DFT results

Li2Pd2Se (#224) / hybrid DFT (HSE06) / calculated minimum direct band gap 0.43 eV / bandgap calculated with spin–orbit coupling (SOC) 0.32 eV
Sr5Ti2O9 (I4/mmm) / r2SCAN+U / ρ 4.94 g/cm3 / signed distance to the hull of all other phases (positive above) 28 meV atom⁻¹
ZrIn2 (#141) / DFT (r2SCAN) / ρ 8.02 g/cm3 / signed distance to the hull of all other phases (positive above) -11 meV atom⁻¹ / N(EF) 0.32 per eV per atom
germanium difluoride (GeF2) (#19) / r2SCAN+rVV10 / G 12 GPa / tensile modulus 29 GPa
Ge3SiO8 (P21/c) / DFT (r2SCAN) / electron effective mass for density of states calculations 0.32 mₑ / DOS effective mass md* for holes 1.36 mₑ / minimum interband spacing to the next-higher band over near-edge electron states 2.09 eV / electron effective mass in the lightest direction 0.28 mₑ / largest principal value of the conduction-band effective mass tensor 0.36 mₑ / splitting between the spin-up and spin-down conduction band minima 0.00 eV
Li2Hf4Sb4ON (P2/m) / DFT (r2SCAN) / net magnetic moment μ 0.0 μ_B/atom
Y2IrO6 (#14), neutral vacant oxygen site (Va_O), at the O-rich extreme / DFT (r2SCAN) / formation enthalpy 2.5 eV
Zr2TaC2 (C2/c) / DFT (r2SCAN) / net magnetic moment μ 0.0 μ_B/atom
barium zirconium borate (BaZr(BO3)2) (#148) / hybrid DFT (HSE06) / formation enthalpy -3.1 eV atom⁻¹
La3Sb2Se3 (#129) / DFT (r2SCAN) / ρ 6.49 g/cm3 / E_coh 4.94 eV atom⁻¹ / N(EF) 0.255 per eV per atom
Hg3ScHf5N5 (P3m1) / DFT (r2SCAN) / ρ 13.27 g/cm3 / signed distance to the hull of all other phases (positive above) 35 meV atom⁻¹ / E_coh 5.83 eV atom⁻¹ / N(EF) 0.25 per eV per atom
magnesite (magnesium carbonate) / hybrid DFT (HSE06) / calculated E_gap 7.2 eV
RbKCuP (#62) / r2SCAN+rVV10 / atomic volume 28 Å³ per atom
Th7CoCu3Si9 (#174) / DFT (r2SCAN) / ρ 8.48 g/cm3 / E_coh 5.58 eV atom⁻¹ / N(EF) 0.77 per eV per atom
thorium diboride (ThB2) (#191) / DFT (r2SCAN) / ρ 10.32 g/cm3 / signed distance to the hull of all other phases (positive above) 60 meV atom⁻¹ / E_coh 6.59 eV atom⁻¹ / N(EF) 0.24 per eV per atom
Cs4Mg3As2S2 (Cccm) / HSE06+D3 / calculated minimum direct band gap 1.59 eV / ρ 3.68 g/cm3
TiTaN2 (Cm) / DFT (r2SCAN) / G 174 GPa / tensile modulus 433 GPa
LiRhTe2 (#166) / DFT (r2SCAN) / formation enthalpy -0.6 eV atom⁻¹
Si2As2H7 (#2) / a fit to the RPA's screening (on r2SCAN's bands) / reciprocal screening length 1.12 Å⁻¹
Li20Sr10GeSi8O36(O2)2 (#1) / hybrid DFT (HSE06) / bandgap calculated with spin–orbit coupling (SOC) 5.29 eV / ρ 3.60 g/cm3 / signed distance to the hull of all other phases (positive above) 64 meV atom⁻¹
LiCd2InS4 (#10) / DFT (r2SCAN) / net magnetic moment μ 0.0 μ_B/atom
Tb2MgNi9Zn3B3 (#166), carbon interstitial defect (C_i) / DFT (r2SCAN) (remark: in a cell of 36 atoms) / binding energy Eb of one inserted C atom -2.35 eV / volume occupied by a single inserted C atom 9.4 Å³
gadolinium aluminate (GdAlO3) (#62) / DFT (r2SCAN) / ρ 6.00 g/cm3 / signed distance to the hull of all other phases (positive above) 135 meV atom⁻¹ / E_coh 6.67 eV atom⁻¹; vs lab value: GdAlO3 (perovskite, Pnma): density = 7.44 g/cm³ (from unit-cell volume)
TiMoB3 (#63), (131) surface plane / DFT (r2SCAN) / surface energy σ 2.8 J/m^2